DFT results

| Compound | Symmetry | Case | Theory | Remark | Surface formation energy [J m-2] |
|---|---|---|---|---|---|
| CMgTi₂ | #194 | (112̄0) surface plane, film thickness 7.7 Å | vdW-DF3-opt2 | doubtful: it includes the strain energy of another functional's geometry | 2.21 |
| mu-Ni₆Ta₇ | - | (101̄1) surface plane, film thickness 4.2 Å | EAM (force field) | - | 2.23 |